Calculated properties

According to r2SCAN+rVV10, wurtzite AlN alloyed with Ga and Y at 4.17% and 4.17% of the cation sites, respectively (fully relaxed, single Al44Ga2Y2N48 SQS) has a density (ρ) of 3.527 g/cm³, an effective polar phonon frequency perpendicular to c of 652 1/cm and an effective polar phonon frequency along the c axis of 594 1/cm.
At the ωB97X-D3(BJ) level, gaseous ZrFCl2⁻ (singlet, anion of: dichlorofluorozirconium) (remark: a ground state's spin is unsure) shows a harmonic frequency ω_1 (of 6 modes, lowest first) of 73 1/cm, a harmonic frequency ω_2 (of 6 modes, lowest first) of 92 1/cm, a harmonic frequency ω_3 (of 6 modes, lowest first) of 126 1/cm, a harmonic frequency ω_4 (of 6 modes, lowest first) of 320 1/cm, a harmonic frequency ω_5 (of 6 modes, lowest first) of 366 1/cm and a harmonic frequency ω_6 (of 6 modes, lowest first) of 604 1/cm.
According to harmonic transition-state theory on optB88-vdW//rev-vdW-DF2, the decomposition step of surface-bound cyclic C(CCH3)CCCHCH to cyclic C(CCH2)CCCHCH plus adsorbed H on Ni/Si-terminated NiSi(111) (remark: the same calculation in rev-vdW-DF2 missed its lab check on barriers) has a decadic logarithm of the forward rate coefficient in s⁻¹ at 200 °C of 4.4, a decadic logarithm of the forward rate coefficient in s⁻¹ at 300 °C of 5.8, a decadic logarithm of the forward rate coefficient in s⁻¹ at 400 °C of 6.8 and a log10 of the backward rate constant in site⁻¹ s⁻¹ at 300 °C and unit coverages of 4.9.
At the PBEsol ΔSCF on r2SCAN+rVV10 geometries level, a C atom (in CH4, which has no bond to the surface; bonded to 4 H) of reacted CH3 (turned into CH4 (with H from the slab, with no bond to the surface)) on Ru(0001) with one fcc-bound H atom per top-layer Ru atom (surface concentration Γ = 0.99 nm⁻²) (remark: not checked against measurements; other products may be lower) shows a C 1s binding energy shift relative to C bonded to 4 H in gas-phase CH4, with the work function of the adsorbate-free surface added of -1.84 eV.